BaMg₄Pd (Pmma, orthorhombic) was studied in DFT (r2SCAN), where its shear modulus G equals 16.5 GPa, its Young's modulus (Y) equals 42.2 GPa, its Poisson's coefficient ν equals 0.28, its crystal density equals 3.56 g/cm^3, its bulk modulus equals 31.5 GPa and its AU equals 0.99.